Calculated properties

DFT (r2SCAN) gives a (110)-oriented tetragonal Bi$_{2}$SnCd surface [I-42d, tetragonal] (t$_{film}$ = 7.1 Å) an electron affinity of 4.39 eV.
DFT-PBEsol gives the (010) surface of LaY3S6 [P21/m] (6.0 Å film) an electron affinity of 3.78 eV.
EV93 gives a freestanding sheet of monoclinic Pt$_{4}$HfS$_{4}$Se$_{6}$ [Cm, monoclinic] (thickness of 2 layers) (remark: doubtful) an electron affinity of 4.33 eV.
PBEsol+D3(BJ) gives a (100)-oriented tetragonal ordered HgSe$_{0.4}$Te$_{0.6}$ surface [I-4m2, tetragonal] (t$_{film}$ = 4.5 Å) an electron affinity of 3.71 eV.
DFT-PBEsol gives a (100)-oriented tetragonal AgNa$_{2}$PO$_{4}$ surface [I-42m, tetragonal] (t$_{film}$ = 12.1 Å) an electron affinity of 3.83 eV.
HISS gives Bi substituting for Te in a sheet of Te2SeO7 (1 in 8) an electron affinity of 7.62 eV.
DFT-PBEsol predicts that a (11-20)-oriented trigonal LiRbTeCl$_{6}$ surface [P312, trigonal] (t$_{film}$ = 6.6 Å) has an electron affinity of 5.05 eV.
DFT (r2SCAN) gives a (11-20)-oriented hexagonal PtLa$_{2}$Se surface [P6$_{3}$/mmc, hexagonal] (t$_{film}$ = 4.1 Å) an electron affinity of 3.12 eV.